First-principles data

[GGA-PBEsol] Zn4SSe3 (space group Cm), neutral Se vacancy (site 2 of 3), 32-atom cell: calculated width of the largest electronic gap close to E_F = 1.844 eV, calculated electronic gap between occupied and empty levels = 1.844 eV
[HSEsol] CrHf2N3 (space group No. 71): calculated VBM–CBM gap = 0.00 eV
[DFT-LDA] Sn6Cu3Co (space group No. 14), (001) slab, slab thickness = 4.6 Å: electron work function = 4.39 eV
[r2SCAN meta-GGA] Ge5Si7 (space group No. 3), Al at the Ge position (Al_Ge) (site 1 of 3), substituted fraction x = 1/10: substitution energy = 0.68 eV